Relaxed structures from a DFT study of B on Ga's site at the perfect screw dislocation in GaAs (F-43m)

They can include metastable forms and reference structures, such as a clean host or a free molecule. Learned potentials proposed many of the starting structures, and made any amorphous part.

The defect in the dipole's cell (As288BGa287), relaxed in r2SCAN:
576
Lattice="21.2493 -19.6576 2.0034 20.655 19.6576 -2.0062 0 0 16.0337" pbc="T T T"
Ga 30.099 10.233 -0.976
As 27.767 9.466 -0.757
Ga 13.858 6.901 -0.667
As 13.907 9.351 -0.72
As 25.459 6.186 -0.563
Ga 16.244 10.185 -0.554
As 16.158 12.632 -0.558
Ga 25.426 13.557 -0.592
As 18.51 6.126 -0.502
Ga 23.046 10.267 -0.516
As 23.11 12.717 -0.506
Ga 18.541 3.674 -0.356
Ga 20.79 7.029 -0.436
Ga 18.485 13.398 -0.441
As 20.671 9.511 -0.299
As 18.456 15.87 -0.3
Ga 20.738 16.767 -0.291
Ga 40.734 0.391 0.027
As 20.663 19.218 -0.029
Ga 5.79 0.484 0.11
Ga 29.993 0.557 0.299
As 25.697 -3.652 0.388
Ga 14.121 -2.953 0.382
As 5.692 2.924 0.383
Ga 35.982 3.6 0.431
Ga 28.012 -2.807 0.472
As 33.672 2.731 0.602
Ga 8.008 3.698 0.62
As 11.852 -3.881 0.692
As 8.016 6.165 0.734
As 30.406 -6.946 0.84
Ga 11.809 -6.298 0.771
Ga 31.283 6.955 0.904
As 10.353 9.403 0.983
As 31.285 9.413 0.98
As 9.457 -6.97 1.117
Ga 10.338 6.943 1.064
Ga 32.714 -6.147 1.203
As 28.937 6.255 1.216
Ga 12.688 10.173 1.211
As 32.698 -3.662 1.295
As 12.747 2.806 1.332
Ga 28.948 3.834 1.294
Ga 26.611 10.282 1.289
As 15.065 6.139 1.378
Ga 24.299 7.002 1.449
As 17.595 9.477 1.441
As 24.291 9.456 1.42
As 26.615 12.742 1.362
Ga 14.984 13.448 1.43
Ga 7.037 -2.768 1.528
Ga 15.055 3.668 1.523
As 21.988 6.161 1.528
Ga 17.394 6.992 1.48
B 19.639 10.222 1.478
As 19.627 12.389 1.514
Ga 21.893 13.436 1.521
As 4.734 -3.644 1.585
Ga 35.032 -2.929 1.585
As 26.659 2.91 1.579
As 10.719 -0.56 1.659
As 19.71 2.853 1.684
Ga 22.01 3.705 1.67
As 21.872 15.909 1.68
As 34.89 -0.485 1.904
Ga 12.954 0.384 1.916
Ga 26.604 0.442 1.898
As 17.503 -0.451 2.025
As 24.336 -0.39 1.985
Ga 2.283 0.43 2.004
Ga 19.795 0.406 1.971
Ga 37.221 0.362 2.008
As 6.957 -0.333 2.094
As 20.01 -16.815 2.292
Ga 22.312 -15.958 2.307
As 22.195 -3.69 2.288
Ga 17.57 -2.903 2.275
Ga 24.495 -2.831 2.326
As 22.286 -13.502 2.444
As 19.921 -6.989 2.442
Ga 22.231 -6.144 2.446
As 15.269 -3.752 2.403
As 37.171 2.805 2.387
Ga 4.536 3.728 2.406
Ga 17.625 -12.748 2.49
Ga 24.598 -12.663 2.517
As 17.618 -10.288 2.541
As 24.597 -10.204 2.547
Ga 19.933 -9.446 2.491
Ga 15.278 -6.207 2.538
As 15.309 -13.59 2.589
As 26.911 -6.902 2.607
As 29.266 -3.625 2.612
Ga 10.614 -2.909 2.611
Ga 26.912 -9.359 2.68
As 9.182 3.015 2.721
Ga 32.475 3.636 2.742
Ga 12.962 -9.479 2.757
As 12.967 -7.029 2.772
Ga 29.243 -6.096 2.786
As 32.474 6.102 2.834
Ga 30.026 0.607 2.906
Ga 30.104 10.248 3.037
Ga 9.076 0.609 3.066
As 11.537 6.114 3.135
As 33.923 -7.033 3.2
Ga 8.288 -6.099 3.186
Ga 11.531 3.647 3.23
As 13.893 9.385 3.246
As 30.126 3.011 3.252
Ga 13.857 6.926 3.333
Ga 27.775 7.012 3.275
As 20.673 9.51 3.251
As 27.772 9.467 3.268
As 8.315 -3.628 3.36
Ga 31.564 -2.912 3.361
As 25.461 6.193 3.449
Ga 16.234 10.196 3.381
Ga 23.05 10.26 3.393
As 16.146 12.644 3.448
Ga 25.425 13.548 3.405
As 18.505 6.117 3.505
Ga 20.785 7.028 3.47
As 23.111 12.708 3.498
Ga 18.479 13.402 3.499
As 36.223 -3.757 3.569
Ga 3.521 -2.867 3.648
As 16.221 2.817 3.586
Ga 25.486 3.739 3.566
Ga 38.53 -2.925 3.699
As 23.182 2.898 3.692
Ga 18.53 3.661 3.651
As 18.44 15.878 3.665
Ga 20.722 16.772 3.711
As 38.46 -0.47 3.948
As 27.907 -0.33 3.879
As 3.377 -0.419 3.989
As 20.959 -0.42 4
Ga 16.265 0.376 3.966
Ga 23.234 0.447 3.972
Ga 40.749 0.394 4
As 20.635 19.224 3.991
As 13.937 -0.48 4.067
Ga 5.646 0.426 4.074
Ga 33.899 0.368 4.055
As 23.483 -16.778 4.287
Ga 18.827 -16.004 4.327
As 18.737 -3.726 4.293
Ga 21.036 -2.87 4.264
As 31.664 -0.568 4.313
Ga 18.76 -6.181 4.44
As 25.689 -3.635 4.393
Ga 14.078 -2.925 4.388
Ga 27.991 -2.766 4.447
As 5.709 2.899 4.393
As 18.801 -13.547 4.473
As 25.766 -13.475 4.528
Ga 21.114 -12.7 4.457
As 21.106 -10.242 4.498
Ga 23.422 -9.4 4.534
As 16.452 -7.023 4.528
As 23.411 -6.941 4.475
Ga 35.985 3.627 4.455
Ga 14.144 -12.766 4.64
Ga 16.455 -9.479 4.563
Ga 25.726 -6.095 4.565
As 33.679 2.783 4.642
Ga 28.08 -12.653 4.699
As 14.142 -10.313 4.711
As 28.085 -10.2 4.706
As 11.744 -3.662 4.678
Ga 7.999 3.83 4.679
Ga 11.757 -6.148 4.772
As 7.995 6.254 4.756
Ga 30.415 -9.423 4.935
As 30.414 -6.967 4.853
Ga 31.278 6.939 4.905
As 10.367 9.415 4.986
As 31.28 9.4 4.983
As 9.448 -6.946 5.135
Ga 10.343 6.957 5.068
Ga 32.767 -6.297 5.199
As 28.956 6.165 5.238
Ga 12.705 10.183 5.236
As 32.805 -3.882 5.28
Ga 26.563 10.288 5.282
As 12.722 2.736 5.369
Ga 28.953 3.699 5.353
As 15.015 6.075 5.38
As 17.325 9.375 5.433
As 24.234 9.456 5.397
Ga 19.63 10.221 5.407
As 26.593 12.739 5.373
Ga 7.058 -2.812 5.498
Ga 15.03 3.611 5.538
As 21.958 6.205 5.499
Ga 17.329 6.917 5.485
Ga 24.279 7.003 5.453
As 19.632 12.67 5.528
Ga 14.985 13.445 5.453
Ga 21.942 13.517 5.526
As 4.743 -3.659 5.583
Ga 35.075 -2.958 5.589
As 26.636 2.929 5.59
Ga 9.039 0.554 5.671
As 19.707 2.858 5.687
Ga 21.998 3.739 5.654
As 21.912 15.972 5.678
As 35.14 -0.508 5.932
Ga 19.779 0.407 5.947
Ga 26.739 0.489 5.862
As 17.498 -0.458 5.971
As 6.831 -0.392 6.024
As 24.435 -0.372 5.99
Ga 2.274 0.429 6.046
Ga 37.385 0.367 6.018
Ga 12.851 0.329 6.132
As 20.009 -16.815 6.294
Ga 22.311 -15.964 6.309
As 22.208 -3.68 6.304
Ga 17.56 -2.907 6.268
Ga 24.51 -2.817 6.344
As 22.289 -13.508 6.449
As 15.261 -3.761 6.383
As 37.198 2.803 6.387
Ga 4.531 3.726 6.386
Ga 17.63 -12.737 6.502
Ga 24.6 -12.664 6.525
Ga 19.937 -9.439 6.503
As 19.927 -6.982 6.455
Ga 15.275 -6.215 6.533
Ga 22.239 -6.136 6.458
As 15.316 -13.572 6.611
As 17.622 -10.279 6.556
As 24.594 -10.209 6.554
As 26.901 -6.925 6.609
As 29.223 -3.65 6.59
Ga 12.956 -9.485 6.731
Ga 26.913 -9.384 6.681
As 12.957 -7.029 6.719
As 9.172 2.868 6.654
Ga 29.221 -6.109 6.782
Ga 10.607 -3.017 6.824
Ga 32.431 3.643 6.784
As 31.647 -0.59 6.907
As 32.455 6.107 6.85
Ga 30.086 10.232 7.038
As 10.695 -0.591 7.082
As 11.511 6.102 7.139
Ga 8.263 -6.11 7.207
Ga 31.562 -3.016 7.165
Ga 11.481 3.639 7.205
Ga 27.76 7.023 7.248
As 27.747 9.469 7.25
As 33.92 -7.023 7.268
As 30.12 2.875 7.338
Ga 13.843 6.888 7.342
As 13.851 9.341 7.273
As 8.268 -3.653 7.4
As 25.45 6.191 7.449
Ga 16.161 10.178 7.425
Ga 23.109 10.261 7.442
Ga 25.426 13.558 7.423
As 18.51 6.126 7.514
Ga 20.817 6.977 7.524
As 20.796 9.429 7.45
As 16.156 12.632 7.458
As 23.112 12.718 7.509
Ga 18.465 13.471 7.543
As 36.218 -3.762 7.603
Ga 3.56 -2.827 7.649
As 16.241 2.817 7.602
Ga 25.472 3.737 7.6
Ga 38.527 -2.939 7.704
As 23.162 2.912 7.686
Ga 18.538 3.675 7.659
As 18.444 15.923 7.691
Ga 20.742 16.782 7.719
Ga 33.803 0.326 7.856
Ga 23.221 0.456 7.939
As 38.457 -0.484 8.011
As 3.486 -0.384 8.002
As 20.931 -0.414 7.991
As 27.782 -0.383 7.966
Ga 16.427 0.381 7.971
Ga 40.733 0.393 8.038
As 20.664 19.231 7.984
As 14.186 -0.505 8.056
Ga 5.789 0.482 8.127
As 23.475 -16.775 8.297
Ga 18.84 -15.994 8.335
As 18.721 -3.719 8.298
Ga 21.022 -2.864 8.267
Ga 29.992 0.559 8.317
Ga 18.75 -6.176 8.447
As 25.697 -3.649 8.407
Ga 14.12 -2.956 8.397
As 5.69 2.922 8.4
Ga 35.982 3.603 8.446
As 18.81 -13.541 8.48
As 25.768 -13.474 8.538
Ga 21.12 -12.698 8.462
As 21.111 -10.243 8.505
Ga 23.425 -9.402 8.544
As 16.438 -7.016 8.537
As 23.412 -6.946 8.485
Ga 28.012 -2.805 8.49
Ga 16.443 -9.474 8.573
Ga 25.726 -6.106 8.574
As 33.672 2.732 8.618
Ga 8.005 3.696 8.636
Ga 14.128 -12.75 8.653
Ga 28.077 -12.632 8.742
As 14.119 -10.286 8.721
As 28.09 -10.181 8.728
As 11.85 -3.884 8.708
Ga 11.807 -6.3 8.788
As 8.013 6.162 8.751
Ga 30.428 -9.411 8.941
As 30.408 -6.946 8.855
Ga 31.277 6.956 8.921
As 10.342 9.4 9.002
As 31.272 9.414 8.997
As 9.454 -6.971 9.134
Ga 10.334 6.939 9.081
Ga 32.716 -6.149 9.216
As 28.928 6.26 9.234
Ga 12.672 10.173 9.228
As 32.701 -3.663 9.311
As 12.727 2.784 9.348
Ga 28.943 3.837 9.312
Ga 26.6 10.28 9.309
As 15.018 6.09 9.394
As 17.327 9.377 9.446
As 24.279 9.459 9.437
As 26.611 12.742 9.379
Ga 14.983 13.448 9.447
Ga 7.04 -2.767 9.542
Ga 15.031 3.633 9.539
As 21.981 6.17 9.544
Ga 17.332 6.921 9.495
Ga 24.293 7.005 9.467
Ga 19.637 10.218 9.494
As 19.628 12.671 9.542
Ga 21.936 13.516 9.539
As 4.739 -3.64 9.601
Ga 35.035 -2.927 9.6
As 26.652 2.917 9.596
As 10.711 -0.569 9.675
As 19.708 2.855 9.7
Ga 22.007 3.714 9.685
As 21.901 15.967 9.697
As 34.891 -0.484 9.919
Ga 12.945 0.368 9.934
Ga 26.601 0.448 9.915
As 17.502 -0.452 10.041
As 24.331 -0.378 10.002
Ga 2.286 0.438 10.019
Ga 19.794 0.408 9.988
Ga 37.222 0.362 10.016
As 6.959 -0.332 10.111
As 20.01 -16.813 10.306
Ga 22.312 -15.956 10.322
As 22.194 -3.688 10.305
Ga 17.568 -2.904 10.292
Ga 24.492 -2.823 10.343
As 15.267 -3.753 10.42
As 37.172 2.805 10.4
Ga 4.537 3.732 10.423
As 22.287 -13.501 10.459
Ga 17.625 -12.747 10.507
Ga 24.6 -12.662 10.533
Ga 19.933 -9.445 10.508
As 19.921 -6.988 10.458
Ga 22.232 -6.142 10.462
As 15.308 -13.589 10.606
As 17.618 -10.287 10.558
As 24.601 -10.203 10.562
As 26.913 -6.903 10.623
Ga 15.276 -6.207 10.555
As 29.269 -3.626 10.629
Ga 10.61 -2.915 10.628
Ga 26.918 -9.36 10.695
As 9.178 3.014 10.739
Ga 12.953 -9.48 10.775
As 12.965 -7.029 10.789
Ga 29.245 -6.097 10.802
Ga 32.474 3.636 10.758
As 32.472 6.102 10.85
Ga 30.026 0.607 10.923
Ga 9.077 0.609 11.084
Ga 30.092 10.248 11.059
As 33.922 -7.033 11.217
Ga 8.284 -6.1 11.203
Ga 11.527 3.641 11.248
As 11.527 6.109 11.155
As 30.124 3.012 11.268
Ga 27.768 7.016 11.296
As 13.839 9.378 11.287
As 27.757 9.471 11.296
As 8.313 -3.63 11.377
Ga 31.568 -2.914 11.378
Ga 13.845 6.917 11.356
Ga 16.157 10.19 11.432
Ga 25.423 13.551 11.423
As 18.503 6.116 11.523
As 25.452 6.2 11.471
Ga 20.811 6.971 11.545
As 20.794 9.424 11.535
Ga 23.108 10.253 11.466
As 16.146 12.645 11.465
As 23.111 12.709 11.516
As 36.223 -3.756 11.586
As 16.218 2.811 11.603
Ga 25.479 3.745 11.586
Ga 18.457 13.48 11.552
Ga 38.525 -2.91 11.714
Ga 3.545 -2.832 11.664
As 23.172 2.915 11.719
Ga 18.527 3.661 11.668
As 18.43 15.932 11.705
Ga 20.729 16.789 11.735
As 27.907 -0.33 11.894
As 38.459 -0.46 11.964
As 3.389 -0.393 12.006
As 20.958 -0.418 12.017
Ga 16.263 0.372 11.985
Ga 40.751 0.4 12.017
Ga 23.23 0.459 11.992
As 20.638 19.237 12.01
As 13.935 -0.483 12.086
Ga 5.656 0.441 12.092
Ga 33.901 0.366 12.072
As 23.483 -16.771 12.303
Ga 18.828 -16.004 12.342
As 18.736 -3.725 12.31
Ga 21.035 -2.868 12.281
As 31.666 -0.569 12.33
As 25.689 -3.634 12.407
Ga 14.076 -2.927 12.405
As 5.713 2.91 12.411
As 18.802 -13.546 12.489
As 25.766 -13.472 12.545
Ga 21.115 -12.7 12.472
As 21.107 -10.242 12.513
Ga 23.424 -9.399 12.549
As 16.451 -7.023 12.544
As 23.412 -6.94 12.491
Ga 18.76 -6.18 12.457
Ga 27.992 -2.766 12.463
Ga 35.988 3.622 12.473
Ga 16.453 -9.479 12.579
Ga 25.726 -6.095 12.581
Ga 14.143 -12.768 12.657
Ga 28.08 -12.652 12.717
As 14.139 -10.314 12.726
As 28.086 -10.2 12.726
As 11.742 -3.663 12.695
As 33.68 2.782 12.658
Ga 8.002 3.836 12.698
Ga 11.755 -6.149 12.79
As 7.996 6.259 12.776
As 30.415 -6.968 12.872
Ga 31.277 6.938 12.921
Ga 30.416 -9.423 12.959
As 10.364 9.415 13.02
As 31.281 9.399 12.998
Ga 10.344 6.958 13.092
As 9.445 -6.946 13.152
Ga 32.766 -6.301 13.219
As 32.808 -3.885 13.299
As 28.956 6.164 13.253
Ga 12.701 10.183 13.289
Ga 26.565 10.291 13.332
As 12.723 2.736 13.387
Ga 28.952 3.698 13.369
As 15.015 6.075 13.399
As 17.328 9.375 13.45
As 26.593 12.742 13.393
Ga 7.061 -2.809 13.517
Ga 17.329 6.918 13.503
Ga 24.28 7.006 13.485
As 24.237 9.459 13.483
As 19.631 12.673 13.544
Ga 14.984 13.442 13.47
Ga 21.941 13.518 13.544
As 4.747 -3.654 13.6
Ga 35.078 -2.96 13.61
As 26.636 2.928 13.605
Ga 15.03 3.611 13.555
As 21.959 6.209 13.585
Ga 19.631 10.222 13.576
Ga 9.044 0.559 13.69
As 19.708 2.859 13.706
Ga 21.999 3.742 13.704
As 21.912 15.973 13.698
Ga 26.739 0.488 13.878
As 17.498 -0.456 13.989
As 35.141 -0.51 13.951
As 6.835 -0.387 14.041
As 24.434 -0.373 14.005
Ga 19.779 0.407 13.965
Ga 37.388 0.358 14.042
Ga 12.852 0.331 14.149
Ga 2.278 0.438 14.065
As 20.01 -16.811 14.311
Ga 22.312 -15.961 14.326
As 22.208 -3.68 14.32
Ga 17.56 -2.906 14.286
As 15.261 -3.76 14.401
Ga 24.51 -2.818 14.358
As 37.2 2.797 14.407
Ga 4.533 3.73 14.405
As 22.289 -13.505 14.466
Ga 17.63 -12.738 14.519
Ga 24.6 -12.663 14.543
Ga 19.937 -9.44 14.519
As 19.927 -6.982 14.472
Ga 15.275 -6.215 14.55
Ga 22.239 -6.137 14.474
As 15.317 -13.575 14.627
As 17.622 -10.28 14.571
As 24.593 -10.208 14.571
As 26.901 -6.926 14.625
As 29.223 -3.651 14.606
Ga 12.956 -9.485 14.747
Ga 26.912 -9.384 14.699
As 12.957 -7.029 14.736
As 9.179 2.874 14.672
Ga 29.221 -6.109 14.8
Ga 10.607 -3.014 14.843
Ga 32.432 3.641 14.8
As 31.648 -0.591 14.923
As 32.457 6.105 14.865
As 10.697 -0.588 15.101
Ga 8.263 -6.108 15.225
Ga 31.562 -3.017 15.181
Ga 11.49 3.648 15.226
As 11.524 6.11 15.16
As 33.918 -7.024 15.29
Ga 27.767 7.019 15.267
As 8.268 -3.651 15.419
As 30.122 2.872 15.352
As 36.219 -3.765 15.626
As 16.243 2.822 15.62
Ga 25.478 3.731 15.619
Ga 3.56 -2.827 15.665
As 23.171 2.898 15.714
Ga 38.528 -2.945 15.757
Ga 33.804 0.325 15.874
As 38.459 -0.488 16.045
As 3.487 -0.383 16.019
As 20.931 -0.416 16.008
As 27.783 -0.386 15.981
Ga 16.428 0.385 15.99
Ga 23.225 0.445 15.959
As 14.188 -0.502 16.073
As 23.476 -16.769 16.315
As 18.721 -3.72 16.315
Ga 21.022 -2.866 16.284
Ga 18.84 -15.996 16.354
As 18.81 -13.542 16.497
Ga 21.12 -12.699 16.48
As 21.109 -10.244 16.522
As 23.411 -6.947 16.502
Ga 18.751 -6.177 16.464
As 25.768 -13.471 16.556
Ga 16.445 -9.474 16.589
Ga 23.423 -9.402 16.56
As 16.439 -7.016 16.554
Ga 25.725 -6.108 16.59
Ga 14.13 -12.752 16.669
As 14.122 -10.288 16.735
As 28.084 -10.18 16.749
Ga 28.076 -12.629 16.761
Ga 30.42 -9.41 16.966
